DFT results

HSE06 (relaxed in HSE06) run on substitutional chlorine impurity (Cl_O) in amorphous In-Ga-Zn-O of composition In:Ga:Zn = 10:1:1, at an O site with original In–O bond lengths of 2.15, 2.15, 2.21 and 2.21 Å (remark: a learned potential made the glass; not checked against measurements; one site in one model) finished: reaction energy of filling the O vacancy (negative if favourable) (from ½Cl2, charge 0 when empty and +1 when filled, Fermi level at the conduction band minimum) = -1.02 eV, reaction energy of filling the O vacancy (negative if favourable) (from ½Cl2, charge +2 when empty and +1 when filled, Fermi level at the conduction band minimum) = -1.38 eV
HSE06 run on low-density amorphous InGaZnO4 (4.75 g/cm³) with one O atom replaced by N, site: O, original bonds: O–Ga 1.83 Å, O–Ga 1.85 Å, O–Zn 1.90 Å (remark: a learned potential made the glass; not checked against measurements, and a related check on crystals missed; one site in one model) finished: reaction energy of filling the O vacancy (negative if favourable) (from ½N2, charge 0 when empty and -1 when filled, Fermi level at the conduction band minimum) = 0.66 eV, reaction energy of filling the O vacancy (negative if favourable) (from ½N2, charge +2 when empty and -1 when filled, Fermi level at the conduction band minimum) = -0.10 eV
HSE06 (relaxed in HSE06) run on substitutional N at the O site in amorphous In2O3, O site originally coordinated by three In atoms at 2.02, 2.10 and 2.16 Å (remark: a learned potential made the glass; not checked against measurements, and a related check on crystals missed; one site in one model) finished: reaction energy of filling the O vacancy (negative if favourable) (from ½N2, charge +2 when empty and -1 when filled, Fermi level at the conduction band minimum) = 2.63 eV
DD-PBE0 run on substitutional nitrogen impurity (N_O) in amorphous In-Ga-Zn-O of composition In:Ga:Zn = 1:1:2, average over sites (remark: a learned potential made the glass; not checked against measurements, and a related check on crystals missed) finished: reaction energy of filling the O vacancy (negative if favourable) (from ½N2, charge 0 when empty and -1 when filled, Fermi level at the conduction band minimum) = -0.19 eV, reaction energy of filling the O vacancy (negative if favourable) (from ½N2, charge +2 when empty and -1 when filled, Fermi level at the conduction band minimum) = -1.49 eV
r2SCAN run on Cl on O's site in amorphous In-Ga oxide (In:Ga = 1:1), mean over sites (remark: a learned potential made the glass; not checked against measurements; the sites that gave a value needn't be typical) finished: reaction energy of filling the O vacancy (negative if favourable) (from ½Cl2, charge 0 when empty and +1 when filled, Fermi level at the conduction band minimum) = -2.11 eV
HSE06 run on substitutional nitrogen impurity (N_O) in amorphous In-Ga-Zn-O of composition In:Ga:Zn = 1:2:1, O site originally coordinated by three Ga atoms at 1.88, 1.93 and 1.98 Å (remark: a learned potential made the glass; not checked against measurements, and a related check on crystals missed; one site in one model; includes a lasting rearrangement of the glass) finished: reaction energy of filling the O vacancy (negative if favourable) (from ½N2, charge 0 when empty and -1 when filled, Fermi level at the conduction band minimum) = -0.49 eV, reaction energy of filling the O vacancy (negative if favourable) (from ½N2, charge +2 when empty and -1 when filled, Fermi level at the conduction band minimum) = 0.02 eV
r2SCAN run on substitutional fluorine impurity (F_O) in an amorphous oxide of In and Ga in the atomic ratio 3:1, O site originally coordinated by three In atoms at 2.14, 2.19 and 2.28 Å (remark: a learned potential made the glass; not checked against measurements; one site in one model) finished: reaction energy of filling the O vacancy (negative if favourable) (from ½F2, charge 0 when empty and +1 when filled, Fermi level at the conduction band minimum) = -5.32 eV, reaction energy of filling the O vacancy (negative if favourable) (from ½F2, charge +2 when empty and +1 when filled, Fermi level at the conduction band minimum) = -4.65 eV
HSE06 (relaxed in HSE06) run on substitutional fluorine impurity (F_O) in an amorphous oxide of In and Zn in the atomic ratio 1:3, 4-fold O site, pre-defect distances 1.99/2.02 Å to Zn and 2.13/2.30 Å to In (remark: a learned potential made the glass; not checked against measurements; one site in one model) finished: reaction energy of filling the O vacancy (negative if favourable) (from ½F2, charge 0 when empty and +1 when filled, Fermi level at the conduction band minimum) = -3.97 eV, reaction energy of filling the O vacancy (negative if favourable) (from ½F2, charge +2 when empty and +1 when filled, Fermi level at the conduction band minimum) = -3.73 eV
HSE06 run on F on O's site in amorphous In-Ga-Zn oxide (In:Ga:Zn = 3:2:1), at an O site originally bonded to Ga at 1.91 Å, In at 2.17 Å, In at 2.21 Å, Zn at 2.24 Å (remark: a learned potential made the glass; not checked against measurements; one site in one model) finished: reaction energy of filling the O vacancy (negative if favourable) (from ½F2, charge 0 when empty and +1 when filled, Fermi level at the conduction band minimum) = -4.89 eV, reaction energy of filling the O vacancy (negative if favourable) (from ½F2, charge +2 when empty and +1 when filled, Fermi level at the conduction band minimum) = -4.05 eV
r2SCAN run on substitutional nitrogen impurity (N_O) in amorphous In-Ga-Zn-O of composition In:Ga:Zn = 4:1:1, O site originally coordinated by three In atoms at 2.07, 2.10 and 2.23 Å (remark: a learned potential made the glass; not checked against measurements, and a related check on crystals missed; one site in one model) finished: reaction energy of filling the O vacancy (negative if favourable) (from ½N2, charge 0 when empty and -1 when filled, Fermi level at the conduction band minimum) = 1.34 eV, reaction energy of filling the O vacancy (negative if favourable) (from ½N2, charge +2 when empty and -1 when filled, Fermi level at the conduction band minimum) = 2.24 eV
HSE06 (relaxed in HSE06) run on substitutional fluorine impurity (F_O) in amorphous In-Ga-Zn-O of composition In:Ga:Zn = 1:1:4, at an O site with original bond lengths of 1.87, 1.92 and 1.93 Å (Zn–O) and 2.24 Å (In–O) (remark: a learned potential made the glass; not checked against measurements; one site in one model) finished: reaction energy of filling the O vacancy (negative if favourable) (from ½F2, charge 0 when empty and +1 when filled, Fermi level at the conduction band minimum) = -3.63 eV, reaction energy of filling the O vacancy (negative if favourable) (from ½F2, charge +2 when empty and +1 when filled, Fermi level at the conduction band minimum) = -4.67 eV
HSE06 run on substitutional fluorine impurity (F_O) in an amorphous oxide of Ga and Zn in the atomic ratio 1:5, mean over 5 sites with 4 Zn around the replaced O (remark: a learned potential made the glass; not checked against measurements) finished: reaction energy of filling the O vacancy (negative if favourable) (from ½F2, charge 0 when empty and +1 when filled, Fermi level at the conduction band minimum) = -3.80 eV, reaction energy of filling the O vacancy (negative if favourable) (from ½F2, charge +2 when empty and +1 when filled, Fermi level at the conduction band minimum) = -4.85 eV
DD-PBE0 run on substitutional chlorine impurity (Cl_O) in an amorphous oxide of In and Zn in the atomic ratio 1:2, 4-fold O site, pre-defect distances 1.95/2.03 Å to Zn and 2.12/2.51 Å to In (remark: a learned potential made the glass; not checked against measurements; one site in one model) finished: reaction energy of filling the O vacancy (negative if favourable) (from ½Cl2, charge 0 when empty and +1 when filled, Fermi level at the conduction band minimum) = -2.01 eV, reaction energy of filling the O vacancy (negative if favourable) (from ½Cl2, charge +2 when empty and +1 when filled, Fermi level at the conduction band minimum) = -2.28 eV
DD-PBE0 run on substitutional fluorine impurity (F_O) in amorphous In-Ga-Zn-O of composition In:Ga:Zn = 3:1:1, site: O, original bonds: O–Ga 1.85 Å, O–Ga 1.95 Å, O–In 2.16 Å (remark: a learned potential made the glass; not checked against measurements; one site in one model) finished: reaction energy of filling the O vacancy (negative if favourable) (from ½F2, charge 0 when empty and +1 when filled, Fermi level at the conduction band minimum) = -5.32 eV, reaction energy of filling the O vacancy (negative if favourable) (from ½F2, charge +2 when empty and +1 when filled, Fermi level at the conduction band minimum) = -3.57 eV
HSE06 run on substitutional chlorine impurity (Cl_O) in amorphous In-Ga-Zn-O of composition In:Ga:Zn = 5:1:6, at an O site with original bond lengths of 1.94, 1.97 and 2.03 Å (Zn–O) and 2.10 Å (In–O) (remark: a learned potential made the glass; not checked against measurements; one site in one model) finished: reaction energy of filling the O vacancy (negative if favourable) (from ½Cl2, charge 0 when empty and +1 when filled, Fermi level at the conduction band minimum) = -2.01 eV, reaction energy of filling the O vacancy (negative if favourable) (from ½Cl2, charge +2 when empty and +1 when filled, Fermi level at the conduction band minimum) = -1.36 eV
HISS run on substitutional nitrogen impurity (N_O) in amorphous In-Ga-Zn-O of composition In:Ga:Zn = 2:1:2, site: O, original bonds: O–Ga 1.82 Å, O–Ga 1.85 Å, O–Zn 1.98 Å (remark: a learned potential made the glass; not checked against measurements, and a related check on crystals missed; one site in one model) finished: reaction energy of filling the O vacancy (negative if favourable) (from ½N2, charge 0 when empty and -1 when filled, Fermi level at the conduction band minimum) = -0.55 eV, reaction energy of filling the O vacancy (negative if favourable) (from ½N2, charge +2 when empty and -1 when filled, Fermi level at the conduction band minimum) = -0.39 eV
HISS run on substitutional nitrogen impurity (N_O) in amorphous In-Ga-Zn-O of composition In:Ga:Zn = 2:1:3, 4-fold O site, pre-defect distances 1.98/2.08 Å to Zn and 2.17/2.22 Å to In (remark: a learned potential made the glass; not checked against measurements, and a related check on crystals missed; one site in one model) finished: reaction energy of filling the O vacancy (negative if favourable) (from ½N2, charge 0 when empty and -1 when filled, Fermi level at the conduction band minimum) = -0.30 eV, reaction energy of filling the O vacancy (negative if favourable) (from ½N2, charge +2 when empty and -1 when filled, Fermi level at the conduction band minimum) = -0.63 eV
HISS run on N on O's site in amorphous In-Ga-Zn oxide (In:Ga:Zn = 1:4:1), at an O site originally bonded to Zn at 1.96 Å, Zn at 1.98 Å, Ga at 2.02 Å, In at 2.17 Å (remark: a learned potential made the glass; not checked against measurements, and a related check on crystals missed; one site in one model) finished: reaction energy of filling the O vacancy (negative if favourable) (from ½N2, charge 0 when empty and -1 when filled, Fermi level at the conduction band minimum) = -1.02 eV, reaction energy of filling the O vacancy (negative if favourable) (from ½N2, charge +2 when empty and -1 when filled, Fermi level at the conduction band minimum) = -2.14 eV
HISS run on substitutional fluorine impurity (F_O) in an amorphous oxide of In and Zn in the atomic ratio 5:1, at an O site originally bonded to Zn at 2.04 Å, In at 2.27 Å, In at 2.32 Å, In at 2.43 Å, In at 2.53 Å (remark: a learned potential made the glass; not checked against measurements; one site in one model) finished: reaction energy of filling the O vacancy (negative if favourable) (from ½F2, charge +2 when empty and +1 when filled, Fermi level at the conduction band minimum) = -4.85 eV
HISS run on Cl on O's site in amorphous In-Ga oxide (In:Ga = 1:5), at an O site originally bonded to Ga at 1.85 Å, Ga at 1.86 Å, In at 2.18 Å (remark: a learned potential made the glass; not checked against measurements; one site in one model) finished: reaction energy of filling the O vacancy (negative if favourable) (from ½Cl2, charge 0 when empty and +1 when filled, Fermi level at the conduction band minimum) = -1.15 eV, reaction energy of filling the O vacancy (negative if favourable) (from ½Cl2, charge +2 when empty and +1 when filled, Fermi level at the conduction band minimum) = -3.75 eV
HISS run on substitutional fluorine impurity (F_O) in an amorphous oxide of Ga and Zn in the atomic ratio 1:1, 4-fold O site, pre-defect distances 1.92/1.96 Å to Ga and 2.00/2.21 Å to Zn (remark: a learned potential made the glass; not checked against measurements; one site in one model) finished: reaction energy of filling the O vacancy (negative if favourable) (from ½F2, charge 0 when empty and +1 when filled, Fermi level at the conduction band minimum) = -4.58 eV, reaction energy of filling the O vacancy (negative if favourable) (from ½F2, charge +2 when empty and +1 when filled, Fermi level at the conduction band minimum) = -6.12 eV
HSE06 (relaxed in HSE06) run on substitutional chlorine impurity (Cl_O) in an amorphous oxide of In and Ga in the atomic ratio 2:1, originally four-coordinate O site, 1.85 Å to Ga, 2.17 Å to In, 2.18 Å to In, 2.23 Å to Ga (remark: a learned potential made the glass; not checked against measurements; one site in one model) finished: reaction energy of filling the O vacancy (negative if favourable) (from ½Cl2, charge 0 when empty and +1 when filled, Fermi level at the conduction band minimum) = -1.71 eV, reaction energy of filling the O vacancy (negative if favourable) (from ½Cl2, charge +2 when empty and +1 when filled, Fermi level at the conduction band minimum) = -1.10 eV